First-principles data

formula; space group; case; method; result
YBS3; P21/c; electrons; r2SCAN with spin–orbit coupling; "Seebeck coefficient S at T = 900 K and doping concentration 1e+18 cm⁻³ -734 μV/K; Seebeck coefficient S at T = 900 K and doping concentration 1e+19 cm⁻³ -536 μV/K; Seebeck coefficient S at T = 900 K and doping concentration 1e+20 cm⁻³ -339 μV/K; Seebeck coefficient S at T = 900 K and doping concentration 1e+21 cm⁻³ -148 μV/K"
CdS; R3m; electrons; HSE06 with spin–orbit coupling; "Seebeck coefficient S at T = 900 K and doping concentration 1e+19 cm⁻³ -226 μV/K; Seebeck coefficient S at T = 900 K and doping concentration 1e+20 cm⁻³ -80 μV/K"